Formula  Symmetry  Case  Theory  Remark  Result
Σ31 (7-32)[11-2] symmetric tilt grain boundary in bcc Ta  -  -  PBEsol  the same calculation in r2SCAN missed its lab check  grain boundary energy 1.304 J/m²
aqueous-phase oxidation of SiH3-GeH3 (a cluster representing SiGe) at the Si-Ge bond by the HO2⁻ ion  -  3 additional explicit water molecules, 1 M etchant, stepwise oxidation  ωB97M-V/C-PCM//B3LYP-D4  this method missed its lab check; ωB97M-V's barriers for Ge and SiGe are far above those from measured etch rates  Gibbs energy barrier at 25 °C (largest rise from the reactants or any minimum reached first) 40.4 kJ/mol; log10 of the Eyring rate per bond in s⁻¹ (25 °C, 1 mol/L of etchant) 5.7
indium gallium zinc oxide InGaZnO4  #10  vacant O site next to an Al-for-Ga substitution (Va_O–Al_Ga), cation-ordered structure, O site coordinated by 2 Ga + 2 Zn, average distance 1.99 Å, total magnetic moment 1 μB for q = +1 and 0 μB for q = 0, metastable configuration for q = +1  HISS + one-dimensional multiphonon theory with HSE06 coupling  one charge is never the lowest (negative U); the pair isn't bound at some charges; other routes probably dominate; such values missed their lab check badly, and real capture can be far faster  direct multiphonon capture cross-section at 300 K (hole capture at charge 0) 3.5e-21 cm²
the reaction CH2N* → HCN* + H* on Al/Rh-terminated RhAl(110)  -  -  optB88-vdW//rev-vdW-DF2  not checked against measurements  reaction energy (each species adsorbed separately) 0.34 eV